Computed values

compound  space group  expt.  functional  remark  formation enthalpy [eV atom⁻¹]
Hf3ZnO  Cmcm  -  HSE  -  -1.1
YGaO3  Pm-3m  -  HSE  -  -2.6
AgYIn2I6  R3  -  LAK  doubtful: it includes the strain energy of another functional's geometry  -1.1
MoNb2Si3Ge3  C2  -  HSE  -  -0.4
TaCo  Pnma  -  BEEF-vdW  -  -0.2
BiSbSe3  P21/m  -  HSE  doubtful: it includes the strain energy of another functional's geometry  -0.3
InYS2  Cmme  -  GGA-PBEsol  -  -1.3
chalcopyrite ZnSnSb2  -  -  vdW-DF-C09  -  0.1
orthorhombic BeSiN2  -  -  r2SCAN+rVV10  doubtful: it includes the strain energy of another functional's geometry  -1.5
SrPdTl  P-62m  -  PET-OMat-S (machine-learned potential)  -  -0.5
Hf4NbMoSe6Te6  P1  -  rVV10  -  -0.8
Hf3Ti3Ru4Ir2  P4/mmm  -  HSE  -  -0.9
FeCo9Pt2  P3m1  -  DFT-LDA  doubtful: it includes the strain energy of another functional's geometry  0.1
ScBi3V2O9  C2/m  -  r²SCAN  doubtful: it includes the strain energy of another functional's geometry  -2.0
Ag2Cu4Au3Sn3  P3m1  -  BLYP  doubtful: it includes the strain energy of another functional's geometry  0.3
SrMg4Ag5  P4/mmm  -  N12  -  -0.1
HgTe  P6422  HgTe (cubic, F-43m): formation enthalpy = -32.2 kJ/mol (298 K)  SevenNet-l3i5 (machine-learned potential)  -  -0.1
Ba2BiCl  R-3m  -  PET-OMAD-S (machine-learned potential)  -  -1.5
La3RhCd3Sn2  P-62m  -  revTPSS  doubtful: it includes the strain energy of another functional's geometry  -0.7
TiSnS2Te2  P-3m1  -  DFT-LDA  doubtful: it relaxed to a cell whose proportions differ from the given one's by over 8%  -0.7
ZrB12  Fm-3m  -  HSE  -  -0.2
NaHS  P4/nmm  NaHS (R-3m): formation enthalpy = -238.9 kJ/mol (298.15 K)  rev-vdW-DF2  -  -0.7
Ti6MoAl5  Cmmm  -  r2SCAN+rVV10+SOC  -  -0.4
WRe3P6Sb2  Cm  -  GGA-PBEsol  -  -0.1